Hf3Sb3H (Cmcm), no spin | r²SCAN | D$_{calc}$: 10.82 g/cm^3 | E$_{coh}$: 4.79 eV atom⁻¹ | electronic density of states at the Fermi level N(E$_F$): 0.103 per eV per atom
tetragonal AgNa$_{15}$Rb$_8$Sb$_8$Se$_{32}$ (I$\bar{4}$) | HSE06 | net spin moment: 0.00 Bohr magnetons per atom
monoclinic ordered Ga$_{0.25}$Al$_{0.75}$N (Pm) | r²SCAN | optical dielectric constant calculated with r2SCAN: 4.47
tetragonal TaTi$_4$N$_4$(001) (I4/m) | the study of adsorption in HSE06 (starting from r2SCAN's structures) | DFT-HSE06 adsorption energy of atomic oxygen: -1.824 eV
triclinic Pd$_7$MgSe$_{16}$O$_{40}$ (P$\bar{1}$) | HSE06+D3 | computed band-gap energy (incl. SOC): 3.06 eV | D$_{calc}$: 4.86 g/cm^3 | formation energy ΔE$_{cp}$ relative to the most competing phases: 12 meV/atom
tetragonal Ni$_2$ZrSi$_2$ (I4/mmm) | r²SCAN | shear modulus G: 90 GPa | modulus of elasticity in tension: 232 GPa
monoclinic Bi$_2$Pb$_5$S$_8$(20$\bar{3}$) (C2/m) | r²SCAN | surface energy per unit area: 0.34 J/m²
triclinic SrNi$_2$P$_2$O$_8$ (P$\bar{1}$), neutral vacancy on the O sublattice | r2SCAN+U | ΔM$_{tot}$ per vacancy: 0.00 μ_B
CaMn2F6 (I4/mmm) | r2SCAN+U | volume per atom: 12.2 Å^3/atom
Bi2OSe2 (P4/nmm) | the RPA on parting layers (on PBEsol's orbitals, with r2SCAN+rVV10's spacing and relaxation) | RPA exfoliation energy: 34.8 meV Å⁻²
orthorhombic AlTi$_6$C$_4$ (Pmma) | r²SCAN | formation energy: -0.87 eV atom⁻¹
Mg3TeO6 (R-3) | HSE06+D3 | formation energy: -2.28 eV atom⁻¹